Mo (space group Im3̄m), (111) slab, 6.4 Å slab by DFT-PBE => surface energy γ 3.12 J/m² [measured: Mo (bcc, Im-3m): mean surface energy = 2.2 J/m²]
Z-phase NbCrN, (100) slab, 7.5 Å slab by CHGNet 0.3.0 (machine-learned potential) => surface energy γ 1.59 J/m²
ε-Ag₃Sn, (100) slab, 7.2 Å slab by vdW-DF-C09 (remark: doubtful: it includes the strain energy of another functional's geometry) => surface energy γ 1.07 J/m²
orthorhombic CoP, (001) slab, 5.5 Å slab by DFT-PBE (remark: doubtful: it includes the strain energy of another functional's geometry) => surface energy γ 1.88 J/m²
TaTiSi₂ (space group Cmmm), (010) slab, 11.1 Å slab by DFT (LDA) => surface energy γ 1.60 J/m²
Pb₃STe₂ (space group I4/mmm), (100) slab, 6.7 Å slab by DFT-PBEsol => surface energy γ 0.44 J/m²
rock-salt ZrN (space group Fm-3m), (110) surface, 4.9 Å film by DFT-PBEsol (remark: doubtful: it includes the strain energy of another functional's geometry) => surface energy γ 2.97 J/m²
body-centered tetragonal In, (001) slab, 13.6 Å slab by PET-OMat-S (machine-learned potential) => surface energy γ 0.35 J/m² [measured: In (I4/mmm): mean surface energy = 0.674 J/m² (high temperature, near melting point)]
Al₃Sb₂P (space group I4̄m2), (100) slab, 10.6 Å slab by RPBE (remark: doubtful: it includes the strain energy of another functional's geometry) => surface energy γ 0.49 J/m²
Al₅PAs₄ (space group Imm2), (100) slab, 6.0 Å slab by PET-MAD-S 1.6 (machine-learned potential) => surface energy γ 0.90 J/m²
Ga3PAs2 (space group Imm2), (010) surface, 5.9 Å film by DFT (r2SCAN) => surface energy γ 0.78 J/m²
In3N2As (space group Imm2), (100) surface, 5.6 Å film by DFT (LDA) (remark: doubtful: it includes the strain energy of another functional's geometry) => surface energy γ 1.07 J/m²
NiAs-type FeTe, (112̄0) slab, 6.0 Å slab by DFT (r2SCAN) (remark: doubtful: it includes the strain energy of another functional's geometry) => surface energy γ 0.68 J/m²
PtCuAl3 (space group P3m1), (11-20) surface, 4.2 Å film by DFT (LDA) (remark: doubtful: it includes the strain energy of another functional's geometry) => surface energy γ 1.64 J/m²
GeSiO₄ (space group P2₁), (100) slab, 4.3 Å slab by DFT (LDA) (remark: doubtful: it includes the strain energy of another functional's geometry) => surface energy γ 0.54 J/m²
InAlN2 (space group P3m1), (11-20) surface, 6.6 Å film by DFT-PBEsol => surface energy γ 1.54 J/m²